| Crystal | Space group | System | Theory | Result |
|---|---|---|---|---|
| Pd3In | Pm-3m, no. 221 | Co substituting for Pd (CoPd), site fraction 1/24 | HSE06 | DOS near EF (about ±0.4 eV) 0.362 states/eV per atom; spin polarization P close to the Fermi level -4.58 %; total spin magnetic moment of the cell 3.073 μB; largest on-site spin moment 2.610 μB |
| Pt5Se8Te2 | P3m1 | I substituting for Se (site 2 of 8), 1 in 32 | HSE06+D3(BJ) | DOS near EF (about ±0.4 eV) 0.310 states/eV per atom |
| Ca8Pt5Au | I-4, no. 82 | - | rev-vdW-DF2 | DOS near EF (about ±0.4 eV) 0.392 states/eV per atom |
| ordered Ta0.125Nb0.875P | Cmm2, no. 35 | O substituting for P (OP) (site 3 of 5), 6.25% O substitution | r²SCAN+SOC | DOS near EF (about ±0.4 eV) 0.270 states/eV per atom |